Crystal & Functional & Remark & Result \\
\hline
H-elimination step cyclo[CH(O)CHCHCHCH]* → cyclo[CCHCH(O)CHCH]* + H* on an Mo(321) slab & r2SCAN+rVV10//rev-vdW-DF2 & the same calculation in rev-vdW-DF2 missed its lab check & activation energy from the adsorbed reactant 0.87 eV \\
the reaction CH3C(CH2)CH3* → CH3C(CH)CH3* + H* on Ru(0001) & rev-vdW-DF2 & this method missed its lab check & activation energy from the adsorbed reactant 0.24 eV; TS energy vs. gas-phase reactant -1.24 eV \\
the reaction HCHO* → CH2* + O* on Ir(211) & optB88-vdW//rev-vdW-DF2 & the same calculation in rev-vdW-DF2 missed its lab check & activation energy from the adsorbed reactant 0.94 eV; TS energy vs. gas-phase reactant -0.82 eV \\
H-elimination step cyclo[C(CH$_2$CH$_3$)CH$_2$CH$_2$CH$_2$CH$_2$]* → cyclo[C(CH$_2$CH$_3$)CH$_2$CH$_2$CH$_2$CH]* + H* on an Rh(211) slab & RPBE//rev-vdW-DF2 & - & activation energy from the adsorbed reactant 0.06 eV \\
*Ti(NH$_2$)I$_3$ → *Ti(NH)I$_3$ + *H on the N/Ti-terminated TiN(100) facet & optB88-vdW//rev-vdW-DF2 & the same calculation in rev-vdW-DF2 missed its lab check & activation energy from the adsorbed reactant 1.34 eV \\